Computed values

Calculations on BaNb8O14 (Pbam) with r²SCAN yield a root-mean-square displacement of oxygen atoms along a at 298 K of 0.071 angstrom, a square root of the b-axis mean-square displacement of O at 298 K of 0.069 angstrom and a √⟨u_c²⟩ of O at 298 K of 0.071 angstrom.
Calculations on SrZn2P2 (P-3m1) with r²SCAN yield a √⟨u_c²⟩ of Sr at 298 K of 0.090 angstrom, an rms displacement of Sr perpendicular to c at 298 K of 0.085 angstrom, a √⟨u_c²⟩ of Zn at 298 K of 0.099 angstrom, an rms displacement of Zn perpendicular to c at 298 K of 0.096 angstrom, a √⟨u_c²⟩ of P at 298 K of 0.083 angstrom and an rms displacement of P perpendicular to c at 298 K of 0.080 angstrom.
Calculations on Ti3SiO (Cmcm) with r²SCAN yield a root-mean-square displacement of oxygen atoms along a at 298 K of 0.069 angstrom, a square root of the b-axis mean-square displacement of O at 298 K of 0.063 angstrom and a √⟨u_c²⟩ of O at 298 K of 0.063 angstrom.
With r²SCAN, we obtain for O₆SeSr₃ (P2₁/c, no. 14) a root-mean-square displacement of oxygen atoms along a at 298 K of 0.103 angstrom, a square root of the b-axis mean-square displacement of O at 298 K of 0.103 angstrom and a √⟨u_c²⟩ of O at 298 K of 0.104 angstrom.
With r2SCAN+rVV10, we obtain for BiPSr₃ (Pnma, no. 62) a root-mean-square displacement of strontium atoms along a at 298 K of 0.128 angstrom, a square root of the b-axis mean-square displacement of Sr at 298 K of 0.135 angstrom, a √⟨u_c²⟩ of Sr at 298 K of 0.137 angstrom, a root-mean-square displacement of bismuth atoms along a at 298 K of 0.122 angstrom, a square root of the b-axis mean-square displacement of Bi at 298 K of 0.140 angstrom and a √⟨u_c²⟩ of Bi at 298 K of 0.139 angstrom.
With r2SCAN+rVV10, we obtain for C₃H₆LiO₇P (P-1, no. 2) a root-mean-square displacement of carbon atoms along a at 298 K of 0.145 angstrom, a square root of the b-axis mean-square displacement of C at 298 K of 0.139 angstrom, a √⟨u_c²⟩ of C at 298 K of 0.144 angstrom, a root-mean-square displacement of phosphorus atoms along a at 298 K of 0.112 angstrom, a square root of the b-axis mean-square displacement of P at 298 K of 0.101 angstrom and a √⟨u_c²⟩ of P at 298 K of 0.131 angstrom.
With r²SCAN, we obtain for Y3RuO7 (Amm2) a root-mean-square displacement of yttrium atoms along a at 298 K of 0.066 angstrom, a square root of the b-axis mean-square displacement of Y at 298 K of 0.070 angstrom, a √⟨u_c²⟩ of Y at 298 K of 0.091 angstrom, a root-mean-square displacement of ruthenium atoms along a at 298 K of 0.050 angstrom, a square root of the b-axis mean-square displacement of Ru at 298 K of 0.053 angstrom and a √⟨u_c²⟩ of Ru at 298 K of 0.071 angstrom.
With r2SCAN+U, we obtain for CsMnCl₃·2H₂O (Pcca, no. 54) a root-mean-square displacement of chlorine atoms along a at 298 K of 0.137 angstrom, a square root of the b-axis mean-square displacement of Cl at 298 K of 0.172 angstrom and a √⟨u_c²⟩ of Cl at 298 K of 0.148 angstrom.
With r2SCAN+rVV10, we obtain for AsAuK₂S₄ (P2₁/m, no. 11) a root-mean-square displacement of arsenic atoms along a at 298 K of 0.140 angstrom, a square root of the b-axis mean-square displacement of As at 298 K of 0.127 angstrom, a √⟨u_c²⟩ of As at 298 K of 0.112 angstrom, a root-mean-square displacement of sulfur atoms along a at 298 K of 0.186 angstrom, a square root of the b-axis mean-square displacement of S at 298 K of 0.174 angstrom and a √⟨u_c²⟩ of S at 298 K of 0.138 angstrom.
With r2SCAN+U, we obtain for Cr₂Ni₃O₈ (C222₁, no. 20) a root-mean-square displacement of oxygen atoms along a at 298 K of 0.077 angstrom, a square root of the b-axis mean-square displacement of O at 298 K of 0.079 angstrom and a √⟨u_c²⟩ of O at 298 K of 0.078 angstrom.
With r²SCAN, we obtain for Cl₂Cs₂H₆O₆Te (P2₁/c, no. 14) a root-mean-square displacement of tellurium atoms along a at 298 K of 0.135 angstrom, a square root of the b-axis mean-square displacement of Te at 298 K of 0.129 angstrom, a √⟨u_c²⟩ of Te at 298 K of 0.121 angstrom, a root-mean-square displacement of chlorine atoms along a at 298 K of 0.159 angstrom, a square root of the b-axis mean-square displacement of Cl at 298 K of 0.161 angstrom and a √⟨u_c²⟩ of Cl at 298 K of 0.165 angstrom.
Calculations on tetragonal potassium azide with r²SCAN yield a √⟨u_c²⟩ of K at 298 K of 0.138 angstrom, an rms displacement of K perpendicular to c at 298 K of 0.145 angstrom, a √⟨u_c²⟩ of N at 298 K of 0.176 angstrom and an rms displacement of N perpendicular to c at 298 K of 0.134 angstrom.
Calculations on Cd4TeSe2S (I-42m) with r2SCAN+rVV10 yield a √⟨u_c²⟩ of Cd at 298 K of 0.146 angstrom, an rms displacement of Cd perpendicular to c at 298 K of 0.147 angstrom, a √⟨u_c²⟩ of Te at 298 K of 0.132 angstrom, an rms displacement of Te perpendicular to c at 298 K of 0.128 angstrom, a √⟨u_c²⟩ of Se at 298 K of 0.128 angstrom and an rms displacement of Se perpendicular to c at 298 K of 0.127 angstrom.
Calculations on B₂O₆ScY (R-3, no. 148) with r²SCAN yield a √⟨u_c²⟩ of O at 298 K of 0.096 angstrom and an rms displacement of O perpendicular to c at 298 K of 0.079 angstrom.
Calculations on AlDy₃NiS₇ (P6₃, no. 173) with r²SCAN yield a √⟨u_c²⟩ of S at 298 K of 0.086 angstrom and an rms displacement of S perpendicular to c at 298 K of 0.088 angstrom.
Calculations on AlGaMnSe₄ (I-4, no. 82) with r2SCAN+rVV10 yield a √⟨u_c²⟩ of Mn at 298 K of 0.127 angstrom, an rms displacement of Mn perpendicular to c at 298 K of 0.112 angstrom, a √⟨u_c²⟩ of Ga at 298 K of 0.104 angstrom, an rms displacement of Ga perpendicular to c at 298 K of 0.103 angstrom, a √⟨u_c²⟩ of Al at 298 K of 0.098 angstrom and an rms displacement of Al perpendicular to c at 298 K of 0.110 angstrom.
Calculations on MgO₂₀Ru₄Sr₁₀ (I4/m, no. 87) with r²SCAN yield a √⟨u_c²⟩ of Sr at 298 K of 0.068 angstrom, an rms displacement of Sr perpendicular to c at 298 K of 0.085 angstrom, a √⟨u_c²⟩ of Mg at 298 K of 0.078 angstrom, an rms displacement of Mg perpendicular to c at 298 K of 0.062 angstrom, a √⟨u_c²⟩ of Ru at 298 K of 0.058 angstrom and an rms displacement of Ru perpendicular to c at 298 K of 0.051 angstrom.
With r²SCAN, we obtain for O₆Sn₂Zr (P-31m, no. 162) a √⟨u_c²⟩ of Zr at 298 K of 0.055 angstrom, an rms displacement of Zr perpendicular to c at 298 K of 0.059 angstrom, a √⟨u_c²⟩ of Sn at 298 K of 0.066 angstrom, an rms displacement of Sn perpendicular to c at 298 K of 0.052 angstrom, a √⟨u_c²⟩ of O at 298 K of 0.073 angstrom and an rms displacement of O perpendicular to c at 298 K of 0.070 angstrom.
With r2SCAN+U, we obtain for Mg₃MnNi₃O₈ (R-3m, no. 166) a √⟨u_c²⟩ of O at 298 K of 0.065 angstrom and an rms displacement of O perpendicular to c at 298 K of 0.065 angstrom.
Calculations on SrNbO3 (Pnma) with r²SCAN yield a root-mean-square displacement of strontium atoms along a at 298 K of 0.096 angstrom, a square root of the b-axis mean-square displacement of Sr at 298 K of 0.089 angstrom, a √⟨u_c²⟩ of Sr at 298 K of 0.093 angstrom, a root-mean-square displacement of niobium atoms along a at 298 K of 0.052 angstrom, a square root of the b-axis mean-square displacement of Nb at 298 K of 0.052 angstrom and a √⟨u_c²⟩ of Nb at 298 K of 0.052 angstrom.
Calculations on Be₂MgTe₃ (Cc, no. 9) with r2SCAN+rVV10 yield a root-mean-square displacement of tellurium atoms along a at 298 K of 0.098 angstrom, a square root of the b-axis mean-square displacement of Te at 298 K of 0.096 angstrom and a √⟨u_c²⟩ of Te at 298 K of 0.099 angstrom.
With r2SCAN+rVV10, we obtain for AcClHI (R3m, no. 160) a √⟨u_c²⟩ of Cl at 298 K of 0.131 angstrom and an rms displacement of Cl perpendicular to c at 298 K of 0.130 angstrom.
Calculations on B₄O₁₁Sc₂Sr₂ (P-1, no. 2) with r²SCAN yield a root-mean-square displacement of boron atoms along a at 298 K of 0.071 angstrom, a square root of the b-axis mean-square displacement of B at 298 K of 0.075 angstrom, a √⟨u_c²⟩ of B at 298 K of 0.084 angstrom, a root-mean-square displacement of oxygen atoms along a at 298 K of 0.105 angstrom, a square root of the b-axis mean-square displacement of O at 298 K of 0.102 angstrom and a √⟨u_c²⟩ of O at 298 K of 0.114 angstrom.
With r2SCAN+U, we obtain for Ba₃MnO₉Ti₂ (P6₃mc, no. 186) a √⟨u_c²⟩ of O at 298 K of 0.077 angstrom and an rms displacement of O perpendicular to c at 298 K of 0.078 angstrom.